Computed values

## β-Ga2O3 (C2/m, no. 12), vanadium substitutional on Ga, charge 0, spin 1, on the Ga site with 6 O at a mean 2.00 Å, about Cs symmetry, nucleus: V with 6 O at 1.95 to 2.09 Å, part of the defect and with the most spin
HSE06 hybrid DFT results
remark: transition-metal guests' couplings missed their lab check; the orbital term is left out, and may be large
isotropic hyperfine constant a_iso of vanadium-51: -126 MHz
vanadium-51 axial hyperfine parameter b (with A∥ = a + 2b): 33.0 MHz